{"compound": "InGa₃AsN₃", "space_group": "Pm, #6", "method": "HSE06", "formation energy [eV per atom]": -0.19}
{"compound": "La₄Ge₂Br₃Cl", "space_group": "Cm, #8", "method": "rVV10", "hole mass (harmonic mean over directions) [m_e]": 0.838}